Q: What does r2SCAN give for Sr₂Pd₄GeAs₃ in P-4m2?
A: The cell volume per atom is 19.9 Å³ per atom.

Q: What does r2SCAN give for Nb₅Ga₂Ge (niobium gallium germanide) in I4/mcm?
A: The ρλ product along the least favorable axis is 27.7 ×10⁻¹⁶ Ω m².

Task: estimate the r2SCAN result for La2Pd4Sn3Bi in P-4m2.
Answer: density of states at the Fermi energy including spin-orbit interaction 0.59 per eV per atom

Task: estimate the r2SCAN result for HoAu₂ intermetallic in I4/mmm (remark: 4f levels left out).
Answer: calculated band-gap energy (incl. SOC) 0.00 eV

Q: What does r2SCAN give for LaYW₂C₃ (lanthanum yttrium tungsten carbide) in Cm?
A: The ratio of absorption cross-section to particle volume for a small sphere suspended in water at wavelengths of 400 to 700 nm is 18 μm²/μm³ and the ratio of absorption cross-section to particle volume for a small sphere suspended in water at wavelengths of 700 to 1350 nm is 5.7 μm²/μm³.

Task: estimate the r2SCAN result for HoCu₄Ag intermetallic in F-43m.
Answer: K0 123 GPa

Q: What does r²SCAN+U give for SnW(PO₄)₂ in C2/m?
A: The ΔHf is -2.18 eV/atom.

Task: estimate the r2SCAN result for EuPd2Sb2 in P4/nmm.
Answer: first-neighbor distance r(Pd–Sb) 2.61 Å and first-neighbor distance r(Eu–Pd) 3.47 Å

Q: What does r2SCAN give for Sb-121 Mossbauer data on Ba₂AcSbO₆ in C2/m?
A: The δIS (Sb, rel. to InSb) is 7.96 mm/s, the Sb quadrupole coupling constant is 0.19 mm/s, the electric field gradient Vzz at Sb is -0.43 ×10²¹ V/m² and the (Vxx − Vyy)/Vzz at the Sb site is 0.47.

Q: What does r2SCAN give for Mg₃Pt₂Hg intermetallic in P4/mmm?
A: The ħω_p is 7.18 eV, the rms electron group velocity at EF is 11.4 ×10⁵ m/s, the figure of merit ρ0λ is 11.5 ×10⁻¹⁶ Ω m², the lowest plasma frequency ωp is 6.70 eV, the largest intraband plasma frequency is 8.06 eV and the resistivity scaling figure of merit ρλ for the best axis is 9.84 ×10⁻¹⁶ Ω m².

Q: What does HSE06 give for Tl₂Cu₂Hf₃Se₈ (thallium copper hafnium selenide) in C2/m?
A: The calculated smallest valence-to-conduction band separation at the same k-point is 1.38 eV, the calculated band-gap energy (incl. SOC) is 1.22 eV and the calculated smallest same-k valence-to-conduction gap with SOC is 1.31 eV.

Q: What does r2SCAN give for TiV₈W₃ intermetallic in P3m1?
A: The Fermi-level density of states is 0.53 per eV per atom.

Task: estimate the r2SCAN result for HfPd5As in P4/mmm.
Answer: second-order elastic constant C11 220 GPa, second-order elastic constant C12 150 GPa, second-order elastic constant C13 144 GPa, second-order elastic constant C33 212 GPa, second-order elastic constant C44 61.7 GPa and second-order elastic constant C66 78.7 GPa

Q: What does r²SCAN+rVV10 give for Rb₂AgPuCl₆ (rubidium silver plutonium chloride) in I4/m?
A: The Pu spin moment magnitude (with SOC) is 4.52 μ_B and the total spin moment M_spin with spin–orbit coupling (SOC) is 4.85 μB per formula unit.

Task: estimate the HSE06 result for BaDy₂Te₄ (barium dysprosium telluride) in Pnma (remark: 4f levels left out).
Answer: calculated Eg 1.34 eV

Task: estimate the r2SCAN result for PrPm2N3 in P-3m1.
Answer: cell volume per atom 17.0 Å³ per atom

Q: What does r2SCAN give for Zr₆Ru₇Ga₁₆ intermetallic in Fm-3m?
A: The occupation n_4d per Zr atom is 3.1, the occupied Zr 4d band centre relative to EF is -2.35 eV, the occupation n_4d per Ru atom is 7.5, the occupied Ru 4d band centre relative to EF is -2.43 eV, the occupation n_4s per Ga atom is 1.0 and the occupied Ga 4s band centre relative to EF is -7.27 eV.

Task: estimate the r2SCAN result for K2CeTeO6 in Fm-3m.
Answer: occupation n_5s per Te atom 0.7, band center ε_5s − E_VBM of occupied Te states -8.80 eV, occupation n_5p per Te atom 1.2, band center ε_5p − E_VBM of occupied Te states -4.86 eV, occupation n_2p per O atom 4.9 and band center ε_2p − E_VBM of occupied O states -1.88 eV

Q: What does r2SCAN give for MgGaSn₄ intermetallic in P2₁/c?
A: The real permittivity ε′ at 633 nm is -35 and the imaginary relative permittivity (2nk) at 633 nm is 28.

Task: estimate the r2SCAN result for Sc4GaAlO in Cmcm.
Answer: magnitude of the Al quadrupole coupling constant 1.68 MHz, highest nuclear quadrupole resonance frequency of aluminum 0.503 MHz, electric field gradient Vzz at O 3.51 ×10²¹ V/m², (Vxx − Vyy)/Vzz at the O site 0.01, magnitude of the O quadrupole coupling constant 2.17 MHz and highest nuclear quadrupole resonance frequency of oxygen 0.652 MHz

Task: estimate the r²SCAN+rVV10 result for C₄H₇CdN₃O₆S in P-1.
Answer: ΔHf -0.73 eV/atom

Q: What does r²SCAN+U give for Bi₂CoSbO₈ in Cmmm?
A: The electric field gradient Vzz at Bi is 13.9 ×10²¹ V/m², the (Vxx − Vyy)/Vzz at the Bi site is 0.01, the magnitude of the Bi quadrupole coupling constant is 142 MHz, the highest nuclear quadrupole resonance frequency of bismuth is 23.7 MHz, the electric field gradient Vzz at Co is -8.00 ×10²¹ V/m² and the (Vxx − Vyy)/Vzz at the Co site is 0.86.

Q: What does r2SCAN give for CaZn₅Al₂ intermetallic in Immm?
A: The hyperbolic spectral bandwidth Δ(ħω) is 0.00 eV and the average interband dielectric loss factor ε″ over the 800–2500 nm band is 40.

Q: What does r2SCAN give for BaGa in P-1?
A: The ΔHf is -0.48 eV/atom.